First-principles data

Calculations on a defect pair of interstitial fluorine and a tin dopant on a gallium site (F_i–Sn_Ga) in wurtzite GaN (Cs-symmetric defect, net charge 0) with PBEsol at r2SCAN's lattice yield an average distance between the defect F atom and 2 neighboring Ga atoms of 2.018 angstrom.